Simulation summary

We ran r2SCAN meta-GGA on Zn2Ge3O8 (P4332) (remark: without LO-TO splitting) and found that its highest-frequency Γ mode without LO–TO splitting is 774 cm^-1.

We ran r2SCAN0 on MgAl6O10 (Cm) (remark: without LO-TO splitting) and found that its highest-frequency Γ mode without LO–TO splitting is 951 cm^-1.

We ran r2SCAN meta-GGA on CaAl2O4 (P21/m) (remark: without LO-TO splitting) and found that its highest-frequency Γ mode without LO–TO splitting is 756 cm^-1.

When MgZrO3 (R3c) is calculated with HSE06 hybrid DFT (remark: without LO-TO splitting), the highest-frequency Γ mode without LO–TO splitting is 752 cm^-1.